Computed values

Measurements on VO2 (P42/mnm) find a formation enthalpy of -713 kJ/mol (tetragonal). Within DFT-PBEsol, rutile VO2 [P42/mnm, No. 136] (remark: doubtful: it includes the strain energy of another functional's geometry) is found to have an E_form of -2.4 eV atom⁻¹.
Within DFT-PBEsol, rock-salt LaTe [Fm-3m, No. 225] is found to have a D(E) averaged from about 0.2 eV below to about 0.2 eV above E_F of 0.670 states/eV per atom, an avg. Fermi velocity v_F of 6.663 10⁵ m/s, a shear modulus (VRH average) of 23.48 GPa, an isotropic Young's modulus in the Voigt–Reuss–Hill (VRH) scheme of 62.60 GPa, an elastic tensor component C11 of 162.1 GPa and an elastic tensor component C12 of 12.57 GPa.
rhombohedral BiFeO3 [R3c] was studied in DFT-r2SCAN, where its calculated E_g (direct) equals 1.900 eV.
TaNbO5 [P2/m] (+2.25% shear strain between [001] and [010]) was studied in DFT-r2SCAN, where its average distance from each atom to its closest neighbor equals 1.933 Å, its minimum first-shell distance around Nb equals 1.859 Å and its maximum first-shell Nb–neighbour separation r_max equals 2.094 Å.